Computed values

Crystal	Space group	System	Functional	Result	lab value
hexagonal Sc2Zr3Ge3B	P6_3/mcm	-	r2SCAN meta-GGA	density 6.08 g/cc; decomposition energy (negative if stable) 33 meV per atom; cohesive energy of the solid 5.68 eV atom⁻¹; DOS at the Fermi level 0.54 per eV per atom	-
monoclinic Y2MgGeO6	P2_1/c	spin-unpolarized	DFT (PBE)	cell volume per atom 11 Å³/atom	-
β-calcium borohydride	P4_2/m	-	r2SCAN+rVV10	cell volume per atom 9 Å³/atom	-
ScCr2VS6	R-3	-	r2SCAN+rVV10	E_f -1.4 eV atom⁻¹	-
SrMnZnAs2	P-3m1	-	HSE06 hybrid DFT	calculated minimum direct band gap 0.87 eV	-
cubic phosphorus pentoxide	I2_13	-	DD-r2SCANH	calculated electronic band gap 11.0 eV	P2O5 (amorphous): optical gap = 8.6 eV (UV absorption edge)
triclinic RbTl3InF7	P1	-	DD-r2SCANH with spin-orbit coupling	calculated electronic band gap 6.5 eV	-
tetragonal GdNi2Ge2	I4/mmm	-	DFT (PBE)	max. atomic moment 7.00 Bohr magnetons; saturation magnetization 0.00 T; modulus of the electron spin polarization P(E_F) 0.0 %; ferromagnetic stabilization energy relative to the lowest competing magnetic order -2 meV per magnetic atom	-
rhombohedral yttrium nickelate	R-3	-	r2SCAN+U	density 6.18 g/cc; decomposition energy (negative if stable) 47 meV per atom	-
monoclinic Co4S15	Pm	-	r2SCAN+rVV10	magnetic moment 0.0 Bohr magnetons per atom	-
monoclinic thorium tellurite	P2_1/c	-	PBE0	magnetic moment 0.0 Bohr magnetons per atom	-
tetragonal YCoSi3	I4mm	-	r2SCAN meta-GGA	E_f -0.6 eV atom⁻¹	-
cubic Rb2BaOsO6	Fm-3m	-	r2SCAN meta-GGA	density 5.59 g/cc; decomposition energy (negative if stable) 4 meV per atom; cohesive energy of the solid 4.66 eV atom⁻¹	-
monoclinic Co5Al3O12	C2/m	-	r2SCAN+U	density 5.13 g/cc; decomposition energy (negative if stable) 120 meV per atom	-
tetragonal CsLiSiP2	I-4m2	-	HSE06 hybrid DFT	calculated electronic band gap 1.2 eV	-
Rb2NiBr6	P2/m	-	HSE06 hybrid DFT	calculated electronic band gap 2.6 eV	-